With r2SCAN, we obtain for HfCu2 [P6/mmm, hexagonal] a magnetic moment of 0.00 Bohr magnetons per atom.

With a learned potential, Reuss's bound at 300 K, on a structure that the potential relaxed and DFT didn't, we obtain for BeB2C2 [Pmc21, orthorhombic] a bulk modulus in the Reuss approximation at 300 K computed with a machine-learned force field of 143.8 GPa.

With r2SCAN, we obtain for BiI2Cl [Imm2] a minimum directional electron effective mass of 0.09 m_0, a conduction-band density of states effective mass of 1.42 m_0, an energy separation to the next conduction band at the CBM of 1.83 eV, a smallest splitting between the lowest and next conduction bands near the conduction band minimum of 1.60 eV, a m_h* along the lightest direction of 1.11 m_0 and a hole effective mass in the heaviest direction of 2.23 m_0.

With r2SCAN, we obtain for ZrGeSi [Cmcm, orthorhombic] an electrical resistivity due to phonon scattering at 300 K in the direction of highest conductivity, calculated with r²SCAN of 14.92 uOhm cm, a r2SCAN electrical resistivity anisotropy ratio (max/min) of 3.81, a r2SCAN electron-phonon resistivity at 77 K in the Ziman approximation of 2.34 uOhm cm, a r2SCAN phonon-limited TCR at 300 K of 0.386 % per K, a Drude relaxation time at 300 K (r2SCAN) of 21.9 fs and a Drude plasma frequency calculated with r2SCAN of 3.30 eV.

With r2SCAN, we obtain for zirconium digermanide [Cmcm, orthorhombic] a magnetic moment of 0.00 Bohr magnetons per atom.

Calculations on Sr4Bi2O [I4mm, tetragonal] with r²SCAN, of the electrons alone, at long wavelengths yield a birefringence of 0.102 and an index of refraction (n) of 2.842.

With a relaxation time of 10 fs in r²SCAN with spin-orbit coupling, we obtain for tin(IV) sulfide [I-42d, tetragonal] (temperature: 600, doping: 20) an n-type PF_max (600 K, τ = 10 fs) of 5.8 μW/(cm K²) and a p-type PF_max (600 K, τ = 10 fs) of 42.0 μW/(cm K²).

With PBEsol, we obtain for Lu2NiPd [Pmma, orthorhombic] an average volume per atom of 18.3 Å³ per atom.